Relaxed structures from a DFT study of a free-standing 0.77 nm diameter [111] nanowire of ScAl (Pm-3m); 14 atoms per repeat

They can include metastable forms, forms that only their symmetry keeps from distorting, and reference structures, such as a clean host or a free molecule. Many lattices were held, and may come from another functional.

A wire (7 Al and 7 Sc atoms), relaxed in PBEsol:
14
Lattice="5.843 0 0 0 16.5 0 0 -8.25 14.2894" pbc="T F F"
Sc 0.627 5.521 4.742
Al 3.557 5.509 4.766
Sc 5.013 2.812 4.852
Al 2.016 2.955 5.107
Sc 0.617 1.35 7.137
Al 3.548 1.372 7.134
Al 0.662 4.126 7.145
Sc 3.709 4.124 7.145
Al 2.017 6.474 7.153
Sc 5.015 6.767 7.152
Al 2.013 2.944 9.176
Sc 5.011 2.798 9.431
Al 3.55 5.494 9.531
Sc 0.619 5.505 9.555

A wire (7 Al and 7 Sc atoms), relaxed in PBEsol:
14
Lattice="5.843 0 0 0 16.5 0 0 -8.25 14.2894" pbc="T F F"
Al 2.004 2.79 4.833
Sc 4.971 2.777 4.81
Sc 0.872 5.473 4.81
Al 3.839 5.46 4.833
Sc 0.872 1.429 7.145
Al 3.838 1.456 7.145
Al 0 4.125 7.144
Sc 2.921 4.125 7.144
Al 2.005 6.794 7.145
Sc 4.971 6.821 7.145
Al 2.005 2.79 9.456
Sc 4.971 2.777 9.48
Sc 0.872 5.473 9.479
Al 3.838 5.46 9.456

A wire (7 Al and 7 Sc atoms), relaxed in r2SCAN:
14
Lattice="5.843 0 0 0 16.5 0 0 -8.25 14.2894" pbc="T F F"
Sc 0.639 5.537 4.717
Al 3.567 5.523 4.742
Sc 5.009 2.793 4.818
Al 1.998 2.95 5.098
Sc 0.633 1.315 7.137
Al 3.561 1.346 7.135
Al 0.664 4.125 7.146
Sc 3.693 4.125 7.144
Al 1.998 6.485 7.154
Sc 5.01 6.805 7.152
Al 1.997 2.939 9.185
Sc 5.008 2.778 9.46
Sc 0.635 5.523 9.584
Al 3.563 5.507 9.555

A wire (7 Al and 7 Sc atoms, net moment 0.4 μB), relaxed in r2SCAN:
14
Lattice="5.843 0 0 0 16.5 0 0 -8.25 14.2894" pbc="T F F"
Sc 0.632 5.525 4.688
Sc 5.032 2.788 4.817
Al 3.551 5.628 4.787
Al 2.033 2.934 5.072
Sc 0.631 1.294 7.114
Al 0.643 4.115 7.129
Sc 3.64 4.111 7.118
Al 2.019 6.47 7.139
Al 3.551 1.333 7.25
Sc 5.008 6.784 7.152
Al 2.019 2.936 9.166
Sc 5.008 2.791 9.444
Sc 0.642 5.531 9.595
Al 3.562 5.509 9.556
